{"compound": "monoclinic Ga2AlVO6", "space_group": "C2/c", "method": "r2SCAN+U", "average on-site harmonic force constant for gallium [N/m]": 366, "average on-site harmonic force constant for aluminum [N/m]": 288, "average on-site harmonic force constant for vanadium [N/m]": 347, "average on-site harmonic force constant for oxygen [N/m]": 270}
{"compound": "triclinic Ba3(VO)2(PO4)4", "space_group": "P-1", "method": "r2SCAN meta-GGA", "average on-site harmonic force constant for barium [N/m]": 80, "average on-site harmonic force constant for vanadium [N/m]": 579, "average on-site harmonic force constant for phosphorus [N/m]": 975, "average on-site harmonic force constant for oxygen [N/m]": 328}